Calculations on gaseous IrF2Cl (name: chlorodifluoroiridium) with G0W0@ωB97X-D3(BJ)//ωB97X-D3(BJ) (remark: not checked against measurements) yield a binding energy of occupied level 1 (counted from the highest, with levels of like energy grouped) of 10.2 eV, a binding energy of occupied level 2 (counted from the highest, with levels of like energy grouped) of 10.5 eV, a binding energy of occupied level 3 (counted from the highest, with levels of like energy grouped) of 10.9 eV, a binding energy of occupied level 4 (counted from the highest, with levels of like energy grouped) of 11.0 eV, a binding energy of occupied level 5 (counted from the highest, with levels of like energy grouped) of 11.2 eV and a binding energy of occupied level 6 (counted from the highest, with levels of like energy grouped) of 11.4 eV.